Calculated properties

Calculations on orthorhombic NiAgSn8 (C222, No. 21) with DFT-PBEsol yield a mass per unit volume of 7.859 g/cm^3, a nearest-neighbor distance averaged over all atoms of 2.711 angstrom, a unit-cell parameter a of 6.409 angstrom, a length of lattice vector b of 11.44 angstrom, a lattice parameter c of 6.432 angstrom and a mean bond length between the Ni site and its 8 nearest neighbours of 2.695 angstrom.